HSE06 predicts that ZrCuSiP (space group P4/nmm) has a computed VBM–CBM gap of 0.00 eV. HSE06 predicts that tetragonal IrPdGe₄ (space group P4/mmm, No. 123) (on the lattice of IrNiGe4) has a computed VBM–CBM gap of 0.00 eV. WC predicts that tetragonal Ca₂PtH₄ (space group I4/mmm, No. 139) has a computed VBM–CBM gap of 0.26 eV. DSH predicts that HgBi2F8 (space group C2/m) has a computed VBM–CBM gap of 6.69 eV. DD-PBE0 predicts that monoclinic chlorofluoromethane (CH₂ClF) (space group P2₁, No. 4) (at 1 GPa) has a computed VBM–CBM gap of 10.59 eV. In the lab, unstrained CdS (hexagonal, P63mc) shows a band gap of 2.42 eV. PBEsol predicts that wurtzite cadmium sulfide (-2% uniaxial strain along [11-20]) has a computed VBM–CBM gap of 1.02 eV. GW (G0W0@HSE06) predicts that monoclinic Zn₅Se₃STe (space group Cm, No. 8) (+2% biaxial strain in the (001) plane) has a computed VBM–CBM gap of 2.58 eV. HSE06 predicts that orthorhombic CaAu₂GeS₄ (space group I222, No. 23) has a computed VBM–CBM gap of 2.25 eV. TPSS predicts that tetragonal Hf₂MnAu (space group P4/mmm, No. 123) (on the lattice of Hf2MoAu) has a computed VBM–CBM gap of 0.00 eV. HSEsol gives MgBeSn2P4 (space group I-4) a computed VBM–CBM gap of 1.80 eV. AM05 gives tetragonal CZTS (Cu₂ZnSnS₄) (space group I4̄2m, No. 121) (remark: doubtful: the gap is so narrow that the bands may be crossed or inverted) a computed VBM–CBM gap of 0.08 eV. HSE06+D3 gives SiSSe (space group C2/m) (at 3 GPa) a computed VBM–CBM gap of 2.83 eV. TASK predicts that trigonal RbNaTeCl₆ (space group P312, No. 149) has a computed VBM–CBM gap of 3.95 eV. vdW-DF-cx+SOC gives HfMnCuRh (space group F-43m) a computed VBM–CBM gap of 0.00 eV. HSE06 predicts that trigonal NaAgPtBr₆ (space group P312, No. 149) has a computed VBM–CBM gap of 1.96 eV. MS-PBEl gives rhombohedral RbKBaSrBr₆ (space group R3, No. 146) a computed VBM–CBM gap of 5.33 eV. r²SCAN+D3(BJ)+SOC gives orthorhombic Ba₄BiAsO₈ (space group Cmmm, No. 65) (+0.75% uniaxial strain along [100]) a computed VBM–CBM gap of 1.74 eV. r²SCAN+D3(BJ) predicts that trigonal ZrPt₂S₅Se (space group P3m1, No. 156) (remark: doubtful: the gap is so narrow that the bands may be crossed or inverted) has a computed VBM–CBM gap of 0.12 eV. Experimentally, CdP2 (phase not stated) has a band gap of 2.02 eV. HSE06 gives CdP2 (space group I4122) a computed VBM–CBM gap of 1.36 eV. r2SCAN predicts that tetragonal Mn₂Fe₂N (space group P4/mmm, No. 123) has a computed VBM–CBM gap of 0.00 eV. BEEF-vdW gives rhombohedral MgBiO₃ (space group R3̄, No. 148) a computed VBM–CBM gap of 0.71 eV. HSE06 predicts that tetragonal Rb₂CdF₂Cl₂ (space group I4/mmm, No. 139) (at 4.5 GPa) has a computed VBM–CBM gap of 5.59 eV. vdW-DF-cx gives NiSe2 (space group P-3m1) (-1.2% biaxial strain in the (0001) plane) a computed VBM–CBM gap of 0.00 eV. r2SCAN gives monoclinic MgCdZn₂Te₂Se₂ (space group C2, No. 5) a computed VBM–CBM gap of 1.78 eV. HISS gives tetragonal Al₄Si (space group I4/m, No. 87) a computed VBM–CBM gap of 0.00 eV. HSE06 gives monoclinic CsAuZrF₆ (space group C2, No. 5) (on the lattice of CsInZrF6) a computed VBM–CBM gap of 3.65 eV. PBE0 predicts that triclinic SnPb₂O₄ (space group P1, No. 1) (+4.5% biaxial strain in the (001) plane) has a computed VBM–CBM gap of 3.29 eV. WC predicts that trigonal Ti₂SnO₆ (space group P3̄1m, No. 162) has a computed VBM–CBM gap of 1.93 eV. rVV10 gives monoclinic SnPt₃S₄Se₂Te₂ (space group Cm, No. 8) a computed VBM–CBM gap of 0.00 eV. HSE06 gives tetragonal La₂BiSb (space group P4/mmm, No. 123) a computed VBM–CBM gap of 0.00 eV. optB88-vdW predicts that Ru2Si (space group Fm-3m) has a computed VBM–CBM gap of 0.00 eV. r²SCAN+SOC predicts that orthorhombic Hf₂TiZr₆Ag₃ (space group Cmmm, No. 65) (+1.5% biaxial strain in the (001) plane) has a computed VBM–CBM gap of 0.00 eV.